Calculated properties

| Formula | Space group | Functional | Average volume of nickel atoms by Bader partitioning [Å^3] | Average volume of indium atoms by Bader partitioning [Å^3] |
|---|---|---|---|---|
| NiIn3 | Cmcm | r2SCAN meta-GGA | 16.0 | 21.4 |